First-principles data

When rhombohedral ordered PbS0.25Te0.75 (#166) (ordered R3m structure with 12% unlike-atom pairs) is calculated with SOGGA (remark: doubtful: it includes the strain energy of another functional's geometry), the total-energy difference E − E(ordered R-3m) is 1.010 meV/atom.